Computed values

## polar orthorhombic (Pca21) HfO2 with Ho on 12.5% of the cation sites and compensating vacancies on 3.12% of the O sites, stress-free, one quasi-random Hf28Ho4O62 cell, lowest unconstrained path found for polarization reversal in 32 formula units
r2SCAN+rVV10 results
remark: 4f levels left out
transition-state cell volume normalised by the number of cation sites: 33.81 Å³
calculated band-gap energy (at the transition state): 4.50 eV

## polar orthorhombic (Pca21) Hf0.5Zr0.5O2 with Al on 6.25% of the cation sites and compensating vacancies on 1.56% of the O sites, (001) film at +1% biaxial strain, one quasi-random Hf15Zr15Al2O63 cell, uniform polarization reversal with oxygen crossing the cation planes, through Pbcm
HSE06 on r2SCAN+rVV10 geometries results
calculated band-gap energy (at the transition state): 4.87 eV

## wurtzite-type ZnS with cadmium substituted on 16.7% of the cation sites, stress-free, one Zn40Cd8S48 SQS, most favourable unconstrained ferroelectric reversal path identified in a cell of 48 f.u.
PBEsol results
remark: not checked against measurements
ferroelectric switching barrier: 76.1 meV per formula unit

## VN (P-6m2), Mn migration by the vacancy mechanism, on N's site, paired with a vacancy of N, rich limits set by the pure elements or spontaneous vacancies, ignoring other compounds
optB86b-vdW on r2SCAN geometries results
remark: the same calculation in r2SCAN missed its lab check; a lower path may be missing; diffusion in real samples may be far faster
activation energy of diffusion with equilibrium vacancies, V-rich: 3.91 eV
activation energy of diffusion with equilibrium vacancies, N-rich: 6.64 eV

## 4H-silicon carbide, vanadium on the Si site neighboring Cl on the C site, on the quasi-cubic site of C and the quasi-cubic site of Si, net spin 1 μB at charge +3 and 2 μB at charge +2
DD-r2SCAN results
(3+/2+) CTL above the VBM: 0.70 eV
(3+/2+) CTL below the CBM: 2.80 eV

## elementary step Co(CH2CHCH2)(CO)3* → Co(CH2CHCH)(CO)3* + H* on CoSi(100) (Co/Si termination, I precoverage 5.1 nm⁻²), slab cell with a surface area of 1.56 nm²
harmonic transition-state theory on RPBE//rev-vdW-DF2 results
remark: may be too fast, as any rise to the separated fragments isn't counted
log10 γ (reaction probability per gas-phase collision with the surface, no blocking by the layer, 300 °C): -42.1

## the reaction Zr(CH3)I3* + H* → ZrI3* + CH4* on Al-terminated D023-ZrAl3(110)
RPBE//rev-vdW-DF2 results
remark: this method puts whole depositions too far uphill
energy change of the surface reaction, each species adsorbed on its own: -0.27 eV

## otherwise H-covered Si(111), band of the rock of SiH3 bonded to Si (mixed with the motion of the slab's own bonds; 4 modes per cell) at the reacting site after the step Si2H6(g) → SiH3* + SiH3* (at two neighbouring top atoms (bare Si and bare Si)), 1.2 nm² cell
rev-vdW-DF2 results
remark: not checked against measurements; the product may have lower forms
IR intensity per cell from the dynamic dipole normal to the surface: 0.0 km/mol

## atomic Al adsorbed on Al-terminated RuAl(100) precovered with 14.9 Al per nm², slab cell with a surface area of 1.07 nm²
RPBE//rev-vdW-DF2 results
remark: the same calculation in rev-vdW-DF2 missed its lab check on clean surfaces; the layer is metastable
E_form relative to bulk Al: -0.03 eV
shift in adsorption energy vs. the clean surface (positive if weaker): -0.76 eV

## the reaction CHCHCHCHC* → CHCHCHC* + CH* on Si-terminated HfSi(210) (axes b < c < a)
harmonic transition-state theory on optB88-vdW//rev-vdW-DF2 results
remark: the same calculation in rev-vdW-DF2 missed its lab check on barriers; the barrier may be too low, as DFT didn't follow the whole path
log10(kf/s⁻¹) at 200 °C: 1.8
log10(kf/s⁻¹) at 300 °C: 3.8
log10(kf/s⁻¹) at 400 °C: 5.2
log10 of the backward rate constant in site⁻¹ s⁻¹ at 300 °C and unit coverages: 3.8

## amorphous In-Ga-Zn oxide (In:Ga:Zn = 1:4:1), O atom (bonded to 2 Ga and 1 Zn at 1.83 to 1.96 Å), defect-free, quenched sample 4
r2SCAN with semicore states results
remark: such values missed their lab check; a learned potential made the glass
¹⁷O quadrupolar coupling constant C_Q: 4.23 MHz

## NH2N* → NH2* + N* on Pt(111)
rev-vdW-DF2 results
remark: not checked against measurements
energy change of the surface reaction, each species adsorbed on its own: -0.54 eV

## α-cristobalite SiO2(101) with a single-silanol surface concentration of 4.9 × 10¹⁴ cm⁻², reaction O-H* + BCl3 + MeNH2 → O-BCl2* + MeNH2·HCl (first ligand exchange), A_cell = 1.63 nm²
r2SCAN+rVV10 results
remark: the saddle covers only a later part of the step
calculated thin-slab band gap including surface states at the transition state: 5.56 eV

## N vacancy with added 2 F near the interface of pseudomorphic Al0.25Ga0.75N on GaN(0001), 1.0 Å into the Al0.25Ga0.75N from interface 1, the Ga face, (0001), of GaN against Al0.25Ga0.75N
r²SCAN results
remark: one site in one model; not checked against measurements
E_pass (vs. F2 molecules, EF at GaN midgap, exothermic if negative): -6.85 eV
passivation reaction energy (negative if exothermic) from 2 HF, releasing H2 (Fermi level at mid-gap of GaN): -1.21 eV

## single Cr adatom on monolayer WSe2
transition-state theory on r2SCAN+rVV10 results
remark: this method missed its lab check on barriers; only a scale, as the barrier is under 3 kT
Γ_hop per path in the easiest direction at 400 °C: 2.8e+11 s⁻¹

## amorphous ternary oxide containing indium and zinc in a mole ratio of 1 to 2, O atom (of a hydroxyl; neighbours Zn at 1.95 Å (which has 4 O), Zn at 1.97 Å (4 O), Zn at 2.03 Å (4 O); H at 1.028 Å; 1.03 Å from the defect) at interstitial H (charge +1; as a hydroxyl; nearest metals Zn at 2.3 Å, Zn at 2.4 Å, Zn at 2.6 Å, Zn at 2.6 Å and Zn at 2.6 Å), 1 eV broadening, energies calibrated against the measured ZnO peak
LAK with a full core hole on r2SCAN geometries results
remark: such values missed their lab check; a learned potential made the glass
X-ray absorption onset E_onset at the O K edge (0.25 Mb criterion): 533.67 eV
O K-edge XAS intensity-weighted average energy (IWAE, 528–548 eV): 539.70 eV
O K-edge XANES peak energy (peak 1 of 2): 537.0 eV
hν at the 2nd of 2 O K-edge absorption maxima: 539.7 eV

## SiGe:V (F-43m, [V] = 1.5×10²¹ cm⁻³, 6.25% of the Ge sublattice), ordered alloy supercell, periodic charge-neutral doping, pristine r2SCAN lattice constants, SOC not included
HSE06 on r2SCAN geometries results
remark: not checked against measurements; its carriers are neither clearly free nor bound; the valence band edge is ill-defined
first moment of the majority-spin V d-derived conduction-band level, measured from the VBM: 1.50 eV
bottom of the majority-spin V d level in the conduction band, above the valence band edge: 1.46 eV
top of the spin-majority V d-derived band in the CB, measured from the VBM: 1.58 eV
filling of the majority-spin vanadium d level in the conduction band: 0.0 %
localization on V of the majority-spin V d level in the CB: 51 %

## monoclinic zirconium dioxide, nearest-neighbor O_i–Ta_Zr pair, charge 0, spin 1/2, about C1 symmetry, nucleus: Ta with 7 O at 1.94 to 2.31 Å, part of the defect, 3.73 Å from the atom with the most spin
HSE06 results
remark: transition-metal guests' couplings missed their lab check; this charge is never the stable one; the isotropic part lacks core polarization; in a test radical the isotropic part was over 25% off the all-electron value
dipolar hyperfine coupling constant of ¹⁸¹Ta (T in A∥ = a_iso + 2T): -0.20 MHz

## hexagonal lanthana (P-3m1), Co_La defect, charge +3, spin 5/2, about Cs symmetry, nucleus: O with 1 Co at 1.79 Å and 3 La at 2.65 to 3.21 Å, 1.79 Å from the atom with the most spin
HSE06 results
remark: a lower, rearranged state exists
smallest-magnitude principal value of the ¹⁷O hyperfine tensor: -9.40 MHz
¹⁷O A-tensor eigenvalue of intermediate magnitude: -15.7 MHz
¹⁷O principal hyperfine coupling constant (largest in magnitude): -16.9 MHz
core spin-polarisation contribution to A_iso(¹⁷O): 13.2 MHz

## clean Mo(110), band of the bend of CH bonded to two C and Co (the 2nd highest in wavenumber of 6 such; one mode per cell) at the reacting site after the step CoCp(CO)2 → Co(C5H5)(CO)* + CO*, 1.1 nm² per periodic cell
r2SCAN+rVV10 results
remark: not checked against measurements; the product may have lower forms
IR intensity per cell from the dynamic dipole normal to the surface: 0.0 km/mol

## divanadium nitride (V2N) (P-31m), Zr impurity, Δμi ≤ 0 and vacancy E_f ≥ 0 as the only bounds on the rich limits, no limits from other compounds
RPBE on r2SCAN geometries results
remark: the same calculation in r2SCAN missed its lab check
equilibrium activation energy for diffusion by the V vacancy mechanism, relative to its most stable site (V-rich limit): 4.74 eV
equilibrium activation energy for diffusion by the V vacancy mechanism, relative to its most stable site (N-rich limit): 3.47 eV

## alpha-aluminum oxide (R-3c), Be_Al defect, net magnetization 1 μB (q = 0), 0 μB (q = -1)
r²SCAN results
remark: such values missed their lab check
effective phonon energy at charge 0, 0/-1 configuration coordinate: 48 meV
energy released on relaxing charge state -1 from the equilibrium geometry of charge state 0 to its own: 1.15 eV
Huang–Rhys factor in charge state -1, starting from the geometry of charge state 0: 16
effective phonon energy at charge -1, 0/-1 configuration coordinate: 63 meV
emission FWHM at 0 K for electron capture in charge state 0: 0.76 eV

## zinc-blende Ge0.5Si0.5, Cd_Si defect, ordered model, q = -2, n_def = 1×10²⁰ cm⁻³, without phonon-carrier scattering
r2SCAN + T-matrix and Boltzmann transport results
remark: this method missed its lab check on dopants that give free carriers; the real, disordered material conducts heat much less well
mean phonon-defect scattering rate at 0.5 THz (force-constant perturbation only): 0.017 ns⁻¹
mean phonon-defect scattering rate at 1 THz (force-constant perturbation only): 0.29 ns⁻¹
mean phonon-defect scattering rate at 1.5 THz (force-constant perturbation only): 1.9 ns⁻¹
mean phonon-defect scattering rate at 2 THz (force-constant perturbation only): 17 ns⁻¹
mean phonon-defect scattering rate at 3 THz (force-constant perturbation only): 110 ns⁻¹
mean phonon-defect scattering rate at 4 THz (force-constant perturbation only): 64 ns⁻¹

## amorphous In2O3, In atom (neighbours O at 2.16, 2.18, 2.19, 2.25, 2.29 and 2.46 Å; H at 2.11 Å; nearest metal In at 3.15 Å; 2.11 Å from the defect) at interstitial H (charge -1; as H on metal; nearest metals In at 2.1 Å, In at 2.2 Å, In at 2.4 Å, In at 2.5 Å and In at 3.2 Å)
HSE06 ΔSCF on r2SCAN geometries results
remark: not checked against measurements; a learned potential made the glass; usually not the lowest form at this charge; includes a lasting rearrangement of the glass; without the cell's charged background, about 0.2 eV higher per unit of positive charge
In 3d core-level shift (CLS) from the mean In binding energy in the pristine film: 0.16 eV

## amorphous ternary oxide containing gallium and zinc in a mole ratio of 5 to 1, O atom (bonded to 3 Ga; 2.47 Å from the defect) at an O vacancy with two H 2.7 and 4.2 Å away (charge +2; as one H on metal and a hydroxyl; the missing O was bonded to 3 Ga; the metals nearest to the vacant site are Ga at 2.0 Å, Ga at 2.1 Å, Ga at 2.4 Å, Ga at 2.8 Å and Ga at 3.4 Å)
r²SCAN results
remark: such values missed their lab check; a learned potential made the glass
¹⁷O quadrupolar coupling constant C_Q: 5.51 MHz
quadrupolar asymmetry parameter ηQ: 0.26

## hydroxylated β-Ga2O3(010) with 5.8 terminal and 5.8 bridging OH/nm², reaction O-Ga(NMe2)2* + H2O → O-Ga(NMe2)(OH)* + HNMe2 (co-reactant's ligand exchange; following O-H* + Ga(NMe2)3 → O-Ga(NMe2)2* + HNMe2; the grafted Ga is bonded to one O and one OH of the surface), in-plane supercell area 1.37 nm²
ωB97M-V//r2SCAN+rVV10 results
remark: r2SCAN+rVV10 missed its lab check on barriers; a higher saddle may lie on the way; the saddle covers only a later part of the step; the saddle covers only part of the step
reverse reaction barrier relative to the adsorbed product state: 0.63 eV

## C (Fd-3m), Al on C's site next to Ge on C's site, charge +1, atom: Ge with 3 C at 1.82 Å and 1 Al at 2.25 Å, part of the defect
HSE06 ΔSCF on r2SCAN geometries results
remark: such values missed their lab check; one k-point can split like atoms by about 0.3 eV
Ge 2p BE shift referenced to the germanium-on-carbon defect with charge 0: 1.34 eV

## the gas-phase oxidative addition MoI4 + CH4 → MoH(CH3)I4
ωB97X-D3(BJ) results
Hirshfeld atomic charge q(Mo) in the product: 0.42 e

## amorphous Ga-Zn oxide (Ga:Zn = 2:1), Ga atom (bonded to 4 O at 1.81 to 1.89 Å), defect-free, quenched sample 5
r2SCAN with semicore states results
remark: such values missed their lab check; a learned potential made the glass
nuclear quadrupole coupling constant C_Q of ⁷¹Ga: 17.9 MHz

## bixbyite yttria, nearest-neighbor H_i–Ge_Y pair, charge 0, C1 symmetry, local vibrational mode: the 2nd highest of 3, a bend or wag of H across its bond to O
HSE06 at r2SCAN's lattice results
mode frequency (harmonic): 909 cm^-1

## BiSbTe3 (P2/m), Ge_Te defect, ordered alloy, site 2n, 1 × Sb + 2 × Bi at ⟨d⟩ = 3.04 Å
r2SCAN+rVV10 with HSE06 band edges results
remark: a further charge may be stable; this method missed its lab check
highest stable charge q: 0.00 e
lowest thermodynamically stable charge state: -2 e

## outward diffusion of N at the Al-terminated θ-CuAl2(001) surface, the most weakly bound atom of an adsorbed layer of 9.6 N atoms/nm² (7 per cell), with the others left on the surface, from its most stable site 2.15 to 5 Å deep to that up to 2.15 Å deep
BEEF-vdW + harmonic transition-state theory on rescaled rev-vdW-DF2 geometries and vibrations results
remark: not checked against measurements; the layer reconstructs the surface, and other reconstructions may be lower; a whole plane shifted sideways, so it may depend on the slab's size; metastable, as a structure with another adatom moved lies lower; a lower minimum on the inner side makes the barrier from there higher; the saddle leads to a state with another adatom moved
log10 of the rate coefficient in 1/s at 200 °C: 2.0
log10 of the rate coefficient in 1/s at 300 °C: 4.0
log10 of the rate coefficient in 1/s at 400 °C: 5.3